Computed values

Task: estimate the RPBE//r²SCAN+rVV10 result for the reaction Hf* + 4 F* + 2 CO(g) → Hf vacancy + HfF4(CO)2(g) at a top Hf atom (originally bonded to 6 F) on amorphous HfF4 (1.39 nm² cell) (remark: not checked against measurements; one site of one small amorphous model).
Answer: energy of the overall reaction per atom removed 0.56 eV

Q: What does PBE0-D3(BJ)/SMD//B3LYP-D4 give for the aqueous cleavage of the Ge-O bond of GeH3-OH by H2O2 (keeping its O-O bond) (plus 3 explicit H2O, etchant conc. 1 M, proceeding associatively) (remark: this method missed its lab check; no saddle was found, so a constrained structure stands in for it)?
A: The ΔG(isolated reactants → transition state 2) for cleavage of the Ge–O bond at 25 °C is 32.5 kJ/mol.

Task: estimate the r2SCAN result for an extra O atom in amorphous TiSi (in one cell, at the highest saddle of the easiest endless path, with nearby atoms Si 1.71, Ti 1.95, Ti 2.25, Ti 2.26, Ti 2.47 Å away) (remark: a learned potential made the glass; no mode is imaginary here, as the unstable one also moves the host).
Answer: vibrational frequency ν_min of O (lowest of 3 modes, fixed host) 169 1/cm, ν2 of O (fixed host, ν1 ≤ ν2 ≤ ν3) 236 1/cm and frequency of the highest of three localized O vibrations with the host held fixed 630 1/cm

Task: estimate the r2SCAN result for the Σ27 (552)[1-10] symmetric tilt grain boundary in fcc Rh.
Answer: radius of the largest sphere that contains no nucleus 2.06 Å

Task: estimate the r2SCAN result for vacancy-mediated Cl diffusion on the O sublattice in alpha-quartz germanium(IV) oxide (path: the lowest for long-range travel along one line, charge +1) (remark: a rival form or path lies close; not checked against measurements).
Answer: migration volume (positive if pressure raises the barrier) -0.7 Å^3, strain derivative of the migration barrier for biaxial strain in the (001) plane (tensile positive) -17 meV/%, minimum strain derivative of the migration barrier over orientations, uniaxial stress along [100] (tensile strain positive) -13 meV/% and maximum strain derivative of the migration barrier over orientations, uniaxial stress along [100] (tensile strain positive) 9 meV/%

Task: estimate the LDA result for polar orthorhombic (Pca21) ZrO2 with Fe on 12.5% of the cation sites and compensating vacancies on 3.12% of the O sites (mechanically free, single SQS configuration Zr28Fe4O62, uniform polarization flip, spacer layers turn polar and polar layers turn into spacers) (remark: not checked against measurements).
Answer: polarization switching barrier 55.2 meV per formula unit, end-point energy difference of the switching path (final minus initial) at fixed dopant arrangement 47.5 meV per formula unit and c-axis spontaneous polarization, half the polarization change on switching 45.6 μC cm⁻²

Task: estimate the rev-vdW-DF2 result for the reaction Ir(cyclo[CH2CHCHCHCHCH])(MeCp)* → Ir(MeCp)* + cyclo[CH2CHCHCHCHCH]* on Ir(111) (remark: this method missed its lab check; the barrier may be far too high, as the path may not begin at the reactant's lowest pose).
Answer: forward barrier Ea,fwd, referenced to the adsorbed reactant 0.68 eV

Q: What does ωB97X-D3(BJ) give for gaseous BiH3 (name: bismuth trihydride)?
A: The Bi–H interatomic distance (central atom to ligand) is 1.776 Å and the H–Bi–H angle is 91 °.

Q: What does DD-PBE0 give for an interstitial N2 molecule in amorphous Ga-Zn oxide (Ga:Zn = 1:5) (at a site beside a void where it rests at charge 0 as an N2 molecule, with N bonded to Zn at 2.43 Å, and N bonded to no metal, Fermi level at the conduction band minimum, against N2 gas) (remark: a learned potential made the glass; not checked against measurements; without dispersion; one site in one model)?
A: The formation energy of the defect in the 0 charge state is 1.41 eV.

Q: What does LDA give for Sn-alloyed SrTiO3 perovskite with 1 Sn on the Ti sublattice per 8 formula units (stress-free, space group R3, pseudocubic axes a ≤ b ≤ c) (remark: not checked against measurements)?
A: The a-axis length is 3.874 Å, the lattice parameter b is 3.874 Å, the lattice constant c is 3.874 Å, the V/Z is 58.12 Å^3, the average M–X–M angle between connected octahedra is 167.9 ° and the maximum angular distortion of the unit cell from 90° is 0.2 °.

Q: What does PBEsol on HSE06 geometries give for Fe_i in m-hafnium(IV) oxide (spin-3/2 center with charge +1 and approximate inversion symmetry (Ci))?
A: The net unpaired spin on all iron atoms combined is 2.80 electrons, the net unpaired spin on all hafnium atoms combined is -0.09 electrons and the net unpaired spin on all oxygen atoms combined is 0.29 electrons.

Q: What does rev-vdW-DF2 give for RhCl(PF3)2* + AlH2* → Rh(PF3)2* + AlH2Cl* on RhAl(110) (Al/Rh termination) (remark: this method missed its lab check; the barrier may be far too high, as the path may not begin at the reactant's lowest pose; no saddle was found on the path)?
A: The proposed-path barrier height with the reactants adsorbed far apart as the zero of energy is 0.67 eV.

Q: What does B3LYP-D4/C-PCM give for the transition state in the aqueous cleavage of the Si-O bond of Si(OSiH3)2(CH3)-OSiH3 (a cluster model of a low-k organosilicate) by water (helped by HF) (3 further explicit waters, etchant at 1 mol/L, direct path with no adduct; at this point: Si-O forms, Si-O breaks and 5 H transfers)?
A: The r(Si–O_leaving) is 1.871 Å, the magnitude of the imaginary vibrational frequency is 457 1/cm, the length of the partially formed Si-O bond is 1.899 Å and the angle between the forming bond and the leaving-group bond is 177 °.

Q: What does rev-vdW-DF2//r²SCAN+rVV10 give for the etch step (*O)3SiCl + H2O(g) → (*O)3Si(OH) + HCl(g) (H2O replacing Cl) on (101)-oriented α-cristobalite SiO2 with 4.9 single surface silanol groups per square nanometer (in-plane cell area of 1.63 nm²) (remark: r2SCAN+rVV10 missed its lab check on barriers; a higher saddle may lie on the way)?
A: The Ea (from the adsorbed state) is 1.02 eV, the relative TS energy (separated reactants = 0) is 0.32 eV and the ΔE‡_rev (adsorbed products → TS) is 0.91 eV.

Task: estimate the HISS result for Mg_Si-v_N in β-trisilicon tetranitride [P6_3/m, no. 176] (N site in a shell of 3 Si, mean radius 1.73 Å, charge states 0 and -1 with net moments of 1 μB and 0 μB respectively) (remark: one charge is never the lowest (negative U); such values missed their lab check).
Answer: effective vibrational energy ħΩ of the charge 0 state along the 0/-1 configuration coordinate 27 meV, lattice relaxation energy in charge state -1, starting from the relaxed structure of charge state 0 2.04 eV, dimensionless Huang–Rhys coupling constant S for the defect relaxing in charge state -1 from its charge 0 geometry 45, effective vibrational energy ħΩ of the charge -1 state along the 0/-1 configuration coordinate 42 meV and PL FWHM (0 K, electron capture, initial charge 0) 0.65 eV

Task: estimate the r²SCAN+rVV10 with spin–orbit coupling result for the Sn-on-B substitutional defect paired with a neighbouring H adatom in unsupported monolayer h-BN (remark: such values missed their lab check).
Answer: (0/-) acceptor level above the valence band 4.30 eV and (0/-1) charge transition level relative to the vacuum level -1.74 eV

Task: estimate the transition-state theory on r²SCAN+rVV10 result for the reaction [C6H4N3]* + Ru(EtCp)2 → EtCp* + [C6H4N3]Ru(EtCp)* (Ru(EtCp)2 = bis(ethylcyclopentadienyl)ruthenium) at a full inhibitor layer of benzotriazole (bound by benzotriazole → C6H4N3* + ½ H2; 5.0 per nm²) on bare TiN(100) (1.78 nm² cell, gas at 10 Pa) (remark: not checked against measurements; a surface atom is drawn up, over an unknown barrier; from a constrained structure, not a true saddle; its electronic state is in doubt; with estimated vibrations).
Answer: lg(A/s⁻¹) for the forward reaction of the adsorbed reactant, T = 250 °C 13.5 and log10 k_fwd (k_fwd in s⁻¹, adsorbed reactant) at 250 °C -108.7

Q: What does HSE06 give for Al_Ti in tetragonal strontium titanium trioxide (charge 0, spin 1/2, about C1 symmetry, nucleus: Ti with 6 O at 1.82 to 2.16 Å, 2.16 Å from the atom with the most spin) (remark: this charge is never the stable one; some of the distortion may be the host's own)?
A: The ⁴⁷Ti isotropic hyperfine coupling constant is 2.43 MHz, the titanium-47 axial hyperfine parameter b, defined by A∥ = a + 2b is -0.17 MHz, the Voronoi spin population of the atom is -0.020 electrons, the s-projected spin magnetization within the atom's PAW sphere is -0.001 electrons, the integrated p spin density inside the atomic PAW sphere is -0.002 electrons and the d-projected spin magnetization within the atom's PAW sphere is -0.017 electrons.

Q: What does ωB97M-V//PBE0-D3(BJ) give for the gas-phase reaction Cu(hfac)2(NHMe2) → Cu(hfac)2 + HNMe2 (hfac: hexafluoroacetylacetonato) (remark: this method missed its lab check)?
A: The enthalpy of bond dissociation at 298 K is 85.4 kJ/mol, the ΔrG (298 K, 1 bar) is 38 kJ/mol, the ΔrG (500 K, 1 bar) is 5 kJ/mol and the ΔrG (700 K, 1 bar) is -29 kJ/mol.

Q: What does r²SCAN+rVV10 on rescaled rev-vdW-DF2 geometries give for the Mo3Si(110) slab with one Ta atom substituted at the Mo site 2.4 Å below its Si-terminated surface (remark: the same calculation in rev-vdW-DF2 missed its lab check on pure metals)?
A: The substitution energy of Ta for Mo relative to bulk Ta and bulk Mo is -0.13 eV and the seg. energy (ref. like site at depth 4.1 Å, negative favors this site) is 0.08 eV.

Task: estimate the a collision-limit estimate on ωB97M-V//PBE0-D3(BJ) result for the gas-phase reaction [BaEt2]2 → 2 BaEt2 (remark: not checked against measurements).
Answer: log10 of the upper limit to the high-pressure-limit rate constant (s⁻¹) at 200 °C -3.7, log10 of the upper limit to the high-pressure-limit rate constant (s⁻¹) at 300 °C 0.4 and log10 of the upper limit to the high-pressure-limit rate constant (s⁻¹) at 400 °C 3.2

Task: estimate the r²SCAN+rVV10 on rescaled rev-vdW-DF2 geometries result for I substituting for one Ti atom at a depth of 1.3 Å in Al-terminated γ-TiAl(110) (planes indexed using the cell with four atoms, the iodine atom shifts off its site when relaxed) (remark: the same calculation in rev-vdW-DF2 missed its lab check on pure metals; the slab may have a lower magnetic state; metastable, as the impurity lies lower away from the site).
Answer: reaction energy for substituting I for Ti, consuming HI(g) and yielding ½ H2(g) and Ti(s) 0.93 eV and seg. energy (ref. like site at depth 4.2 Å, negative favors this site) -2.16 eV

Q: What does r2SCAN give for the threading edge dislocation (TED) in AlN (aluminium nitride) [P6_3mc, no. 186] (Burgers vector 1/3⟨11-20⟩, line along [0001], glide plane (1-100), core structure: 5/7 ring, dipole array with cores 18 Å apart) (remark: this method missed its lab check; depends a little on where the elastic correction puts the line; microscopy shows another core structure; its two lowest structures tie in other cells; the structures' cores lie at unlike spacings)?
A: The core energy relative to the lowest-energy core structure in r2SCAN is 0.317 eV/Å.

Q: What does r²SCAN-D4//ωB97X-D3(BJ) give for the gas-phase dissociative electron attachment e⁻ + ZrCl3(OSiMe3) → ZrCl2(OSiMe3) + Cl⁻ (remark: not checked against measurements)?
A: The thermochemical onset at 0 K is 1.49 eV.